Calculated properties

In<sub>4</sub>BP<sub>2</sub>Sb<sub>3</sub> (space group R3m) by PET-OMAD-S (machine-learned potential) → Hill-averaged shear modulus G<sub>H</sub> 21.51 GPa, E<sub>Hill</sub> 57.01 GPa, elastic stiffness constant C<sub>11</sub> 80.41 GPa, elastic stiffness constant C<sub>12</sub> 38.96 GPa, elastic stiffness constant C<sub>13</sub> 34.95 GPa, elastic stiffness constant C<sub>33</sub> 115.7 GPa
Mn<sub>2</sub>CoSn (space group F-43m), +2% biaxial strain in the (111) plane, other dimensions held by AM05 (remark: doubtful: the run may have ended in a false, metastable or unconverged electronic or spin state) → spin polarization near E<sub>F</sub> -58.29 %, maximum site-projected spin moment 3.392 μ_B
Zr<sub>3</sub>Pd<sub>2</sub>Zn (space group P4mm) by PBEsol → heat of formation -0.51 eV/atom
In2Al3As2Sb3 (space group R3m), -3% biaxial strain in the (0001) plane by SevenNet-0 (machine-learned potential) (remark: without LO-TO splitting) → highest optical phonon frequency at Γ 308 cm⁻¹
Sc<sub>3</sub>Ru<sub>2</sub>Al (space group P4/mmm) by r2SCAN → atomic volume 17.4 Å³ per atom
CaGa2Se2Te2 (space group Cccm) by r2SCAN → heat of formation -0.97 eV/atom
V<sub>4</sub>Co<sub>4</sub>Si<sub>3</sub>Ge (space group P-43m) by r2SCAN → electron band mass 0.41 m_e
Hf<sub>2</sub>InN (space group P6<sub>3</sub>/mmc) by optB88-vdW → near-Fermi-level density of states (DOS, window half-width ≈ 0.2 eV) 0.356 states/eV per atom
Hf<sub>2</sub>NbCN<sub>2</sub> (space group I4/mmm) by r²SCAN-L → near-Fermi-level density of states (DOS, window half-width ≈ 0.2 eV) 0.289 states/eV per atom
ScAu (space group P4/nmm) by PBEsol → calculated bandgap 0.00 eV [experiment: ScAu (CsCl type, Pm-3m): band gap 0 eV (a metal, no gap)]
SrAuZn2Ge (space group I4mm) by r2SCAN → bulk resistivity at room temperature 14.3 μΩ-cm
Ba<sub>2</sub>V<sub>3</sub>O<sub>9</sub> (space group P2<sub>1</sub>), +0.5% biaxial strain in the (001) plane by HSE06 → maximum site-projected spin moment 0.781 μ_B, strain energy 0.272 meV per atom, average in-plane stress (tensile positive) 0.594 GPa
RbLi2PBr6 (space group R-3) by PBE0 → calculated bandgap 4.32 eV
AuZn<sub>3</sub> (space group Pm-3m), on the lattice of AuNi3 by PBEsol → near-Fermi-level density of states (DOS, window half-width ≈ 0.2 eV) 0.180 states/eV per atom, mean magnitude of the group velocity on the Fermi surface 14.77 10⁵ m/s
Ti3Ir2PdAl3 (space group P-62m) by PBEsol → atomic volume 15.0 Å³ per atom
Fr<sub>5</sub>CuO<sub>2</sub>Po (space group P4/mmm), +1.5% uniaxial strain along [110], other dimensions held by LC-ωPBE → calculated bandgap 6.01 eV